First-principles data

UGeTe4 in Cmc21
functional: r2SCAN+rVV10
n(Te 5s) per atom summed over filled states: 1.8
band center ε_5s − E$_{VBM}$ of occupied Te states: -10.79 eV
n(Te 5p) per atom summed over filled states: 4.1
band center ε_5p − E$_{VBM}$ of occupied Te states: -2.38 eV

Ga$_2$Pt$_8$As in P4/mmm
functional: DFT (r2SCAN)
K$_0$: 224 GPa